r2SCAN run on ordered Ba0.5Ca0.5RhO4 (C2) finished: ΔHf = -1.42 eV/atom
BLYP+D3(BJ) run on PNO2F6 (C2/m), under biaxial strain of +2% in the (001) plane (remark: doubtful) finished: hole effective mass (harmonic mean over directions) = 7.468 m₀